At the DFT (PBEsol) level, cleavage along a (100) plane doped with Al at Fe sites in cubic Fe in Im-3m (3.22 Al per nm² or 1 per 4 primitive cells of the plane, neutral cell, cut between atomic planes 1.39 Å apart) shows a rigid separation energy (rigidly separated, far apart) of 5.752 J/m².
According to HSE06 on r2SCAN geometries, In-doped wurtzite CdS (P6₃mc) with 6.25% of the Cd sites replaced by In (1.2×10²¹ cm⁻³) (periodic array of neutral dopants, at the undoped r2SCAN+rVV10 lattice, no spin-orbit coupling) (remark: not checked against measurements) has a shift on doping of the lowest level into which the conduction band edge splits (majority spin) of -0.451 eV, a spectral weight of the lowest level into which the conduction band edge splits (majority spin) of 84 %, a shift on doping of the second-lowest level into which the conduction band edge splits (majority spin) of 0.812 eV and a spectral weight of the second-lowest level into which the conduction band edge splits (majority spin) of 15 %.
According to HSE06 on r2SCAN geometries, an In atom (bonded to 6 O; 2.63 Å from the defect) at interstitial H (charge -1; as a hydroxyl; nearest metals In at 2.4 Å, In at 2.6 Å, In at 2.6 Å, In at 2.9 Å and In at 2.9 Å) in In2O3 in the amorphous state (remark: such values missed their lab check, which had only other elements; a learned potential made the glass; it may ionize in a larger cell; metals trap two of the electrons, and in HSE06 such forms are almost never as stable as charge +1; includes a lasting rearrangement of the glass) has a quadrupole coupling C_Q of ¹¹⁵In of -338 MHz.
According to HISS, V_O + F near the interface of m-HfO2(001) on amorphous SiO2 (0.7 Å into the monoclinic HfO2 from interface 1) (remark: one site in one model; not checked against measurements) has a passivation reaction energy (negative if exothermic) exchanging atoms with F2 molecules (Fermi level at mid-gap of monoclinic HfO2) of -5.12 eV and a passivation reaction energy (negative if exothermic) from HF, releasing 1/2 H2 (Fermi level at mid-gap of monoclinic HfO2) of -2.08 eV.
According to DD-r2SCAN + one-dimensional multiphonon theory with HSE06 coupling, a substitutional nitrogen impurity at the oxygen site (N_O) in ordered Hf0.5Zr0.5O2 in Pc (on the O site with 2 Hf + 1 Zr neighbours at a mean 2.11 Å, net spin 1 μB at charge +2 and 0 μB at charge +1, in a metastable form at charge +1) (remark: the host also self-traps holes; such values missed their lab check badly, and real capture can be far faster) has a direct multiphonon capture cross-section at 300 K (hole capture at charge +1) of 1.6e-20 cm².
According to DD-PBE0 on HSE06 geometries, gold at an interstitial site (Au_i) in GaN (charge +2, spin 1/2, about Cs symmetry, nucleus: Ga with 4 N at 1.88 to 2.22 Å, 1 Au at 2.33 Å and 3 Ga at 2.57 to 2.73 Å, part of the defect, 3.54 Å from the atom with the most spin) (remark: the isotropic part lacks core polarization) has an isotropic ⁶⁹Ga hyperfine coupling a of -4.40 MHz and an axial ⁶⁹Ga hyperfine coupling b (A∥ = a + 2b) of -1.08 MHz.
At the DFT-LDA level, polar orthorhombic (Pca21) Hf0.5Zr0.5O2 with Sc on 3.12% of the cation sites and H on 1.56% of the anion sites (stress-free, one quasi-random Zr16Hf15ScO63H cell, uniform polarization reversal through the tetragonal structure) (remark: the same calculation in r2SCAN+rVV10 missed its lab check; real films switch at far lower fields) shows an intrinsic coercive field from the path's steepest slope (forward) of 13.8 MV/cm and an intrinsic coercive field from the path's steepest slope (backward) of 13.6 MV/cm.
According to PBE0-D4//rev-vdW-DF2, gaseous Ga2(C7H17N2O)2(Me)4 in the saturated vapor over solid Ga2(C7H17N2O)2(Me)4 (C7H17N2O has SMILES CN(C)CC([O-])CN(C)C) (molecular crystal, space group P-1, 1 formula unit per primitive cell, hypothetical packing copied from the In analogue, an ordered model of a disordered crystal) (remark: the same calculation in rev-vdW-DF2 missed its lab check on differences between like compounds; melting and decomposition are ignored; this method overstates metal-organics' vapor pressures, on average over tenfold) has a mole fraction (at the temperature where the vapor pressure is 1 Torr) of 0.073.